DFT results

Within MACE-MPA-0 (machine-learned potential), Zr₂AgAuZn₄ (Amm2) is found to have a Voigt–Reuss–Hill shear modulus of 35.88 GPa, a Hill-averaged Young's modulus of 95.87 GPa, a Poisson's ratio (Hill) of 0.336, an aggregate compressional wave velocity VP of 4.046 km s⁻¹, an isotropic aggregate VS of 2.012 km s⁻¹ and a θD from the mean sound velocity of 258.7 K.